First-principles data

fluorosilicate glass (SiOF) with 7% F (modelled as Si36F8O68), reaction Si-O + H2S → Si-SH + H-O of one molecule with one Si-O bond, at one 1.63 Å bond picked for a low transition state, with the attacked Si bonded to 4 O, and the leaving O to 2 Si at an angle of 132° to the bond; transition-state theory on r²SCAN+rVV10 (remark: not checked against measurements; the glass is a bond-switching model; the highest of 2 saddles; rough, as the saddle's unstable mode wasn't resolved; no tunnelling or back reaction); log10 of the prefactor in s⁻¹ (including the zero-point term, 25 °C): 10.1; log10 of the rate constant in s⁻¹ (once the molecule is beside the bond, 400 °C): -2.5; log10 of the rate per bond in s⁻¹ (in equilibrium with the gas at 1 bar, 400 °C): -5.7; log10 of the prefactor in s⁻¹ (including the zero-point term, 400 °C): 10.5; log10 of the rate constant in s⁻¹ (once the molecule is beside the bond, 900 °C): 3.2; log10 of the rate per bond in s⁻¹ (in equilibrium with the gas at 1 bar, 900 °C): -1.1
amorphous GeSe network, reaction Ge-Ge + CH3OH → Ge-OCH3 + H-Ge of one molecule with one Ge-Ge bond, representative 2.6 Å Ge–Ge bond, attacked Ge with 3 Se + 1 Ge neighbours, leaving Ge with 2 Se + 1 Ge at 94° and 103° to the bond; transition-state theory on r²SCAN+rVV10 (remark: not checked against measurements; a learned potential made the glass; the attacked bond doesn't fully break; no tunnelling or back reaction); log10 of the prefactor in s⁻¹ (including the zero-point term, 25 °C): 14.8; log10 of the rate constant in s⁻¹ (once the molecule is beside the bond, 400 °C): -1.7; log10 of the rate per bond in s⁻¹ (in equilibrium with the gas at 1 bar, 400 °C): -11.8; log10 of the prefactor in s⁻¹ (including the zero-point term, 400 °C): 13.2; log10 of the rate constant in s⁻¹ (once the molecule is beside the bond, 900 °C): 4.2; log10 of the rate per bond in s⁻¹ (in equilibrium with the gas at 1 bar, 900 °C): -5.0